Computed values

Formula, Symmetry, Case, Method, Remark, Result
melt-quenched amorphous InGaZnO4 (quench rate 3 K/ps), -, "O atom (bonded to 2 In and 1 Zn; 2.70 Å from the defect) at an O vacancy holding one H (charge +1; as H on metal; the missing O was bonded to 1 In, 1 Ga and 2 Zn; nearest metals Zn at 1.8 Å, In at 2.2 Å, Zn at 2.3 Å, Zn at 3.0 Å and Ga at 3.1 Å)", LAK on r²SCAN geometries, such values missed their lab check; a learned potential made the glass, NQCC C_Q for ¹⁷O 5.02 MHz
"ionizing electron–HC3N collision in the gas phase that yields the NCC cation, a neutral CH fragment and 2 free electrons", -, parent molecule: cyanoacetylene, ωB97M-V//ωB97X-D3(BJ), -, thermochemical threshold Eth(0 K) 20.02 eV
aqueous half-reaction [MoO2Cl2(OH)(H2O)]⁻ + e⁻ ⇌ [MoO2Cl2(OH)]²⁻ + H2O, -, -, ωB97M-V/SMD//B3LYP-D4 with no outer waters and a literature proton hydration energy, this method missed its lab check; the method's mean absolute error on like measurements is 0.49 V, E⁰ vs. standard hydrogen electrode -0.08 V
"SiO2(101) (α-cristobalite, 4.9 single silanols/nm²)", -, "band of the O-H stretch of hydrogen-bonded OH bonded to In and Si (one mode per cell) at the reacting site after the step O-H* + InMe3 → O-InMe2* + CH4, cell covering 1.6 square nanometres", PBEsol, the product may have lower forms, average length of the stretching bonds 0.992 angstrom
reaction Rh(C2H4)2(acac)(g) + 19/2 O3(g) → Rh(s) + 2 C2H4(g) + 3 CO2(g) + 2 CO(g) + 19/2 O2(g) + 7/2 H2O(g), -, acac: acetylacetonate, r²SCAN+rVV10//rev-vdW-DF2, "this method missed its lab check, putting depositions too far uphill", reaction energy without zero-point or thermal corrections -33.54 eV; reaction free energy at 200 °C with each gas at 1 bar -40.43 eV; reaction free energy at 300 °C with each gas at 1 bar -41.84 eV; reaction free energy at 400 °C with each gas at 1 bar -43.21 eV
Si_Ru in a-Ru70Ta30, -, average over sites, r2SCAN, this method missed its lab check; a learned potential made the glass; sites were chosen for an easy hop of the host's atom, "difference in vacancy-mediated diffusion activation energy from Ru self-diffusion, taken as barrier difference less vacancy binding energy -0.24 eV"
"As–Sr pair (neutral atoms, isolated)", -, "lowest state found, φ defined by V(r) = (Z_1Z_2e²/4πε_0r)φ(r)", scalar-relativistic r²SCAN, not checked against measurements, screening function χ at an internuclear separation of 0.3 Å 0.134; screening function χ at an internuclear separation of 0.35 Å 0.105; screening function χ at an internuclear separation of 0.4 Å 0.0837; screening function χ at an internuclear separation of 0.45 Å 0.0672; screening function χ at an internuclear separation of 0.5 Å 0.0552; screening function χ at an internuclear separation of 0.6 Å 0.0367
diamond cubic Si, Fd-3m, "W on Si's site, neutral, 2 unpaired electrons, 1e20 defects/cm³", PBEsol (partly with r²SCAN force constants) + T-matrix and Boltzmann transport, "the same calculation in r2SCAN missed its lab check; leaves out scattering by the defect's spin or reorientation; from a small supercell, whose images affect the defect strongly", mean inverse phonon lifetime at 1 THz from the defect mass difference alone 1.4 ns⁻¹; mean inverse phonon lifetime at 1.5 THz from the defect mass difference alone 15 ns⁻¹; mean inverse phonon lifetime at 2 THz from the defect mass difference alone 250 ns⁻¹; mean inverse phonon lifetime at 3 THz from the defect mass difference alone 80 ns⁻¹; mean inverse phonon lifetime at 4 THz from the defect mass difference alone 50 ns⁻¹; mean inverse phonon lifetime at 6 THz from the defect mass difference alone 59 ns⁻¹